rhombohedral FeIn₂MnO₆ [R3] was studied in revPBE (remark: not the ground state), where its calculated electronic band gap equals 0.0 eV.
rhombohedral AlGaIn₂O₆ [R3] (at a pressure of 6 GPa) was studied in WC, where its calculated electronic band gap equals 2.3 eV.
Within PBE+U, Pb3ZrTi2O9 [P4mm] is found to have a calculated electronic band gap of 2.3 eV.
Within WC, monoclinic In₃Sn [C2/m] is found to have a calculated electronic band gap of 0.0 eV. As measured, In3Sn (I4/mmm) has a band gap of 0 eV (a metal, no gap).
Within GGA-PBE, trigonal Mo₂Rh₃ [P3̄m1] is found to have a calculated electronic band gap of 0.0 eV.
Within GGA-PBE, monoclinic Al₆AsN₅ [Pm] is found to have a calculated electronic band gap of 0.0 eV.
alpha-quartz SiO2 [P3221] (+1% uniaxial strain along [0001]) was studied in HSE06@PBE, where its calculated electronic band gap equals 7.7 eV. When unstrained SiO2 (quartz, P3121) is measured, the band gap is 9.0 eV (approximate).
Within HSEsol, monoclinic Al₃AsPSb [Cm] (same cell size and shape as Ga₃PAsSb) is found to have a calculated electronic band gap of 1.5 eV.
wurtzite AlP [P63mc] was studied in GW (G₀W₀@PBE), where its calculated electronic band gap equals 2.8 eV. When AlP (zincblende, F-43m) is measured, the band gap is 2.45 eV (298 K, indirect).
rhombohedral ordered Hf₀.₅Ti₀.₅O₂ [R3̄m] (at a pressure of 20 GPa) was studied in GGA-PBEsol, where its calculated electronic band gap equals 1.6 eV. Experiment gives Hf0.5Ti0.5O2 (orthorhombic, Pbcn) an optical gap of 3.42 eV (film, annealed, indirect allowed transition, XPS Hf:Ti 0.38:0.62, optical absorption).
trigonal SSn₃Te₂ [P3̄m1] was studied in PBE+U, where its calculated electronic band gap equals 0.0 eV.
ScInAl2N4 [P1] (P1 order with 56% unlike pairs) was studied in HSE, where its calculated electronic band gap equals 3.3 eV.
rhombohedral BiS₂Tl [R3̄m] (at a pressure of 2 GPa) was studied in mBJ, where its calculated electronic band gap equals 0.9 eV. Experiment gives BiS2Tl (R-3m) at ambient pressure a band gap of 0.4 eV.
Within r2SCAN+rVV10, monoclinic Ni₃PdSi₄ [Pm] is found to have a calculated electronic band gap of 0.0 eV.
Within PBEsol0, In2Ge2O7 [Fd-3m] is found to have a calculated electronic band gap of 3.7 eV. Measurements on In2Ge2O7 (C2/m) find a band gap of 4.43 eV.
rhombohedral O₃Rh₂ [R3̄c] (+0.5% (101̄0) biaxial strain) was studied in WC, where its calculated electronic band gap equals 0.6 eV. Experiment gives unstrained O3Rh2 (I, R-3c) a band gap of 1.4 eV.
Within LDA, CaSrTi2O6 [P4/mmm] is found to have a calculated electronic band gap of 1.8 eV.
Within mBJ, orthorhombic BiO₆Pb₂Ta [Pmm2] is found to have a calculated electronic band gap of 2.4 eV.
Within PBE0@PBE, trigonal C₆Ge₅Pb [P3m1] (same cell size and shape as PbSi₅C₆) is found to have a calculated electronic band gap of 2.4 eV.
rhombohedral AlF₃ was studied in HSE06@PBE, where its calculated electronic band gap equals 10.2 eV. As measured, it has a band gap of 11.0 eV (approximate value).
Within r²SCAN, rhombohedral AlInO₃ [R32] (uniaxially strained by +2.25% along [0001]) is found to have a calculated electronic band gap of 3.2 eV.
orthorhombic AsGa₃P₂ [Imm2] was studied in HSE (remark: doubtful: the step to a band edge, which was taken from another method's bands, may not hold here), where its calculated electronic band gap equals 2.3 eV.
Within WC, alpha-CNa₂O₃ (+3% (0001) biaxial strain) is found to have a calculated electronic band gap of 3.2 eV.
AlCl3 [C2/m] (-0.75% biaxial strain in the (001) plane) was studied in mBJ, where its calculated electronic band gap equals 6.4 eV.